Calculated properties

thermal atomic layer deposition of RuAl on the Al/Ru-terminated RuAl(110) surface with sequential RuCl4 and Al(CH3CH(CH2)CH3)3 pulses, doses: 10 Pa for 2 s then 100 Pa for 10 s, with 5 s purges by a mean-field microkinetic model on optB88-vdW//rev-vdW-DF2 (worse than guessing on published processes) (remark: this model missed its lab check; growth from the precursor alone may be false; self-limited growth, with solid C favoured) -> net Al growth per cycle at 200 °C 0.76 atoms/nm², net Ru growth per cycle at 200 °C 0.57 atoms/nm²
thermal ALD of CuAl on Al/Cu-terminated η2-CuAl(001) (axes b < c < a) from Cu(hfac)(cod), then AlH(CH3)2, doses: 10 Pa for 2 s then 100 Pa for 10 s, with 5 s purges, cod: 1,5-cyclooctadiene, hfac: hexafluoroacetylacetonate by a mean-field microkinetic model on rev-vdW-DF2 (worse than guessing on published processes) (remark: this model missed its lab check; the precursor already loosens a ligand as it lands; the model has no sink for the precursor's carbon, so any that stays limits growth; some by-products' volatility is assumed; saturation is unsure, as dense layers rebuild the surface; the cycles deposit an excess of the co-reactant's metal, with solid Al2O3 favoured; the co-reactant alone keeps depositing its own metal; not yet steady) -> net Al growth per cycle at 100 °C 3.7 atoms/nm², net Cu growth per cycle at 100 °C 0.00 atoms/nm², net Al growth per cycle at 200 °C 1800 atoms/nm², net Cu growth per cycle at 200 °C 0.00 atoms/nm², net Al growth per cycle at 300 °C 140000 atoms/nm², net Cu growth per cycle at 300 °C 0.00 atoms/nm²
thermal ALD of ZrAl3 on Al-terminated D023-ZrAl3(110) from Zr(CH3O)(MeCp)2(CH3), then Al(N(CH3)2)3, then H2, doses: 10 Pa for 2 s then 100 Pa for 10 s then 100 Pa for 10 s, with 5 s purges by a mean-field microkinetic model on rev-vdW-DF2 (worse than guessing on published processes) (remark: this model missed its lab check; the model has no sink for the precursor's carbon, so any that stays limits growth; saturation is unsure, as dense layers rebuild the surface; no growth of ZrAl3, with solid AlN favoured; that may be false, as this functional puts deposition too far uphill; not yet steady) -> net Al growth per cycle at 300 °C 0.75 atoms/nm², net Zr growth per cycle at 300 °C 0.00 atoms/nm²
thermal ALD of CuAl2 on Al/Cu-terminated θ-CuAl2(101) from [CuI]3, then Al(N(CH3)2)3, then H2, doses: 10 Pa for 2 s then 100 Pa for 10 s then 100 Pa for 10 s, with 5 s purges by a mean-field microkinetic model on rev-vdW-DF2 (worse than guessing on published processes) (remark: this model missed its lab check; growth may be false or begin too cold, as the functionals may put it too far downhill; growth from the precursor alone may be false; saturation is unsure, as dense layers rebuild the surface; by-products leave only because the model's crowding weakens their binding; unlimited, CVD-like growth from an endless supply of gas, off the film's composition, with solid CuI favoured; growth may be false, as a reactant would probably just condense) -> net Al growth per cycle at 100 °C 0.00 atoms/nm², net Cu growth per cycle at 100 °C 13 atoms/nm²
thermal ALD of NiAl on Al-terminated NiAl(100) using Ni(CO)4, Al(CH3)3 and H2 in sequence, doses: 10 Pa for 2 s then 100 Pa for 10 s then 100 Pa for 10 s, with 5 s purges by a mean-field microkinetic model on rev-vdW-DF2 (worse than guessing on published processes) (remark: this model missed its lab check; growth from the precursor alone may be false; the model has no sink for the precursor's carbon, so any that stays limits growth; saturation is unsure, as dense layers rebuild the surface; unlimited, CVD-like growth from an endless supply of gas, off the film's composition, with solid C favoured) -> net Al growth per cycle at 300 °C 4.8 atoms/nm², net Ni growth per cycle at 300 °C 210 atoms/nm², net Al growth per cycle at 400 °C 200 atoms/nm², net Ni growth per cycle at 400 °C 620 atoms/nm²
thermal ALD of Ni2Al3 on Al-terminated Ni2Al3(10-11) from Ni(tmeda)Cl2, then Al(CH3)3, then H2, doses: 10 Pa for 2 s then 100 Pa for 10 s then 100 Pa for 10 s, with 5 s purges, tmeda: tetramethylethylenediamine by a mean-field microkinetic model on r2SCAN+rVV10//rev-vdW-DF2 (worse than guessing on published processes) (remark: this model missed its lab check; the precursor already loosens a ligand as it lands; the model has no sink for the precursor's carbon, so any that stays limits growth; the precursor may be bound too weakly, as this method favours another spin; no growth of Ni2Al3, with solid C favoured; that may be false, as this functional puts deposition too far uphill; the co-reactant alone keeps depositing its own metal) -> net Al growth per cycle at 300 °C 0.71 atoms/nm², net Ni growth per cycle at 300 °C 0.053 atoms/nm²